Calculated properties

| crystal | system | method | remark | initial-state O 1s binding-energy shift (relative to its element's mean in the defect-free film) [eV] | initial-state O 1s binding-energy shift (relative to the same atom without the defect) [eV] |
|---|---|---|---|---|---|
| a-InGaZnO4 | O atom (neighbours Ga at 1.93 Å (which has 4 O), Zn at 2.04 Å (4 O), In at 2.07 Å (5 O), In at 2.45 Å (3 O); 3.47 Å from the defect) at an O vacancy holding one H (charge -1; as H on metal; the missing O was bonded to 1 Ga and 2 Zn; nearest metals Ga at 1.8 Å, Zn at 2.1 Å, In at 2.5 Å, Zn at 3.0 Å and Zn at 3.4 Å) | r2SCAN meta-GGA | not checked against measurements; a learned potential made the glass; metals trap two of the electrons, and in HSE06 such forms are almost never as stable as charge +1; includes a lasting rearrangement of the glass; without the cell's charged background, about 0.2 eV higher per unit of positive charge; with the core hole its sign may differ | 1.02 | 1.00 |